Calculated properties

According to r2SCAN+rVV10, a substitutional Mo impurity at the Ge site in Hf3Ge2 (P4/mbm) (1-in-12 replacement) (remark: doubtful: it includes the strain energy of another functional's geometry) has a substitution energy of 3.18 eV.